gaseous CuF2⁺, cation of: copper difluoride by ωB97M-V//ωB97X-D3(BJ) (remark: a ground state's spin is unsure) -> spin multiplicity of the ground state 3